{"formula": "W at the Σ9 (114)[1-10] symmetric tilt grain boundary in bcc Mo", "case": "substituting for Mo 3.6 Å from the boundary plane, one solute atom per 0.84 nm²", "xc": "r²SCAN", "remark": "this method missed its lab check", "segregation energy from a substitutional site in bulk Mo (negative if bound) [eV]": 0.03}